DFT results

r2SCAN+rVV10 predicts that AsHg (R-3m) has a first-neighbor distance r(As–As) of 2.47 angstrom and a first-neighbor distance r(Hg–Hg) of 3.35 angstrom.
r²SCAN gives La2Pd2Rh (Amm2) an average partial charge on lanthanum by Bader partitioning of 1.44 e, an average partial charge on rhodium by Bader partitioning of -0.94 e and an average partial charge on palladium by Bader partitioning of -0.98 e.
r²SCAN gives Cu4NiPd3 (P4/mmm) a DOS at the Fermi level of 0.51 per eV per atom.
r²SCAN gives Au2La2Zn3 (C2/m) (remark: metallic, and in good metals electrons carry most of the heat) a B/G of 3.45, a longitudinal wave velocity of 3.32 km/s, a shear sound velocity of 1.52 km/s, a mean sound velocity v_m of 1.71 km/s, a θ_Debye of 182 K and a glass limit of κ_lat of 0.45 W/(m K).
r²SCAN predicts that Ca2IrZn (Amm2) has a compression modulus of 50 GPa.
r²SCAN predicts that Ta2Ru5B2As (P4/mbm) has an unscreened plasma energy of the conduction electrons of 3.36 eV, a lowest principal unscreened plasma frequency of 2.20 eV, an α_s (opaque sample) of 47 %, a T_vis of a 10 nm film of 16 %, a width of the hyperbolic region of 0.02 eV and an average interband ε₂ between 800 and 2500 nm of 18.
r2SCAN+U+rVV10 predicts that Cl8MnNa2Np (P2/m) has a minimum Mn–Cl interatomic distance of 2.39 angstrom, a minimum Np–Cl interatomic distance of 2.59 angstrom and a minimum Na–Cl interatomic distance of 2.68 angstrom.
r2SCAN+rVV10 gives ikaite (CaCO3·6H2O) a B/G of 2.34, a longitudinal wave velocity of 5.67 km/s, a shear sound velocity of 2.95 km/s, a mean sound velocity v_m of 3.31 km/s, a θ_Debye of 497 K and a glass limit of κ_lat of 1.6 W/(m K).
r²SCAN predicts that F4Na2Pd (P21/c) has an energy separation between the two highest valence bands of 0.00 eV.
r²SCAN predicts that Ni2Sc8Zn (C2/m) has a magnitude of the Zn quadrupole coupling constant of 12.1 MHz and a Zn NQR frequency ν_NQR (highest line) of 3.57 MHz.
r²SCAN predicts that AgF4Sb (I41md) has a per-atom electron population of the occupied Ag(4d) states of 9.9, an Ag 4d-band center vs. VBM (occupied states) of -2.38 eV, a per-atom electron population of the occupied Sb(5s) states of 1.5, a Sb 5s-band center vs. VBM (occupied states) of -6.90 eV, a per-atom electron population of the occupied Sb(5p) states of 1.2 and a Sb 5p-band center vs. VBM (occupied states) of -5.39 eV.
r2SCAN+rVV10 predicts that Bi2La6SeTe3 (C2/m) has a formation energy from the elements of -1.73 eV/atom.
r²SCAN predicts that Be2CuNi3 (P4/mmm) has a mean Bader basin volume V_Bader of Ni of 13.9 Å^3, a mean Bader basin volume V_Bader of Cu of 10.9 Å^3 and a mean Bader basin volume V_Bader of Be of 2.0 Å^3.
r²SCAN gives B2Co5Mg2Ti (P4/mbm) a minimum Co–B interatomic distance of 2.02 angstrom, a minimum Ti–Co interatomic distance of 2.48 angstrom and a minimum Mg–B interatomic distance of 2.51 angstrom.
r2SCAN+rVV10 shifted to the HSE06 gap gives Bi2Cs2PaS6 (C2/m) a long-wavelength refractive index of 2.35, a high-frequency dielectric constant ε_∞ of 5.52, a real part of the complex refractive index at 589 nm of 2.51, an optical anisotropy Δn in the long-wavelength limit of 0.218, a birefringence (λ = 589 nm) of 0.321 and a direct optical absorption onset E_onset at 1 μm⁻¹ of 2.22 eV.
HSE06 predicts that NiO15V9 (P-1) has a calculated band gap of 0.00 eV.